## Pb$_2$Sn$_2$S$_3$Se$_3$ (C2/m), atomically thin sheet, 1 monolayer
rVV10 results
density of states within about 0.2 eV of the Fermi level: 0.574 states/eV per atom

## HfTiCSi (Pmc2$_1$), (010) surface plane, t$_{film}$ = 9.6 Å
DFT-PBE results
density of states within about 0.2 eV of the Fermi level: 0.493 states/eV per atom

## ordered W$_{0.5}$Mo$_{0.5}$ (Cmmm), (010) surface plane, t$_{film}$ = 6.7 Å
DFT-PBEsol results
remark: doubtful
density of states within about 0.2 eV of the Fermi level: 0.945 states/eV per atom

## AuCuSb2 (P-3m1), (10-10) surface, 7.4 Å film
DFT-PBE results
density of states within about 0.2 eV of the Fermi level: 0.276 states/eV per atom

## SrSnP, (100) film, about 9 Å thick (on the ordered crystal's own axes), with Ga for the outermost Sn
PBE+SOC results
density of states within about 0.2 eV of the Fermi level: 0.248 states/eV per atom

## RhPd$_2$ (P-3m1)
DFT (r2SCAN) results
density of states within about 0.2 eV of the Fermi level: 1.879 states/eV per atom
mean Fermi velocity: 2.943 10⁵ m/s

## NiCu$_5$ (P4/mmm), (110) surface plane, t$_{film}$ = 5.3 Å
rSCAN results
remark: doubtful
density of states within about 0.2 eV of the Fermi level: 0.454 states/eV per atom

## Al2MnCu (P4/mmm)
WC results
density of states within about 0.2 eV of the Fermi level: 0.404 states/eV per atom
mean Fermi velocity: 4.488 10⁵ m/s
spin polarisation near the Fermi level: -3.37 %
largest spin moment on one atom: 2.222 μB